Q: What does DFT (PBEsol) give for Hf2Ti6C5 in R-3m?
A: The DOS near EF (about ±0.4 eV) is 0.478 states/eV per atom and the excess enthalpy over a mechanical mixture of R-3m Hf8C5 and R-3m Ti8C5 is 15.46 meV per atom.

Task: estimate the DFT (r2SCAN) result for the (110) half-Heusler ZrPtSn surface (9.1 Å thick layer).
Answer: surface energy γ 1.9 J/m^2

Q: What does DFT (PBEsol) give for the (11-20) surface of GaAlAs2 in P3m1 (6.0 Å film)?
A: The EA is 4.6 eV.

Task: estimate the DFT (PBE) result for Ti3VSi2Ge2 in Pmmm, #47 (-1.6% biaxial strain in the (001) plane, indexed on the ordered cell).
Answer: a 3.532 Å, cell parameter along the b axis 4.399 Å and lattice parameter c 7.635 Å

Task: estimate the PW91 result for WMo3 in P4/mmm (under +1.5% of biaxial strain in the (001) plane).
Answer: DOS near EF (about ±0.4 eV) 0.610 states/eV per atom

Q: What does HSE03 give for a 2D sheet of ZrSn2Se3S3 (remark: doubtful)?
A: The EA is 5.6 eV.

Q: What does DFT (r2SCAN) give for the (110) surface of chalcopyrite CuGaSe2 in I-42d (7.8 Å film)?
A: The theoretical Eg (direct) is 1.510 eV.
Experimentally, bulk CuGaSe2 (chalcopyrite, I-42d) has a band gap of 1.7 eV (298 K).

Q: What does DFT (PBEsol) give for HfZr2TiSi4 in Pm, #6?
A: The ΔHf is -0.9 eV/atom.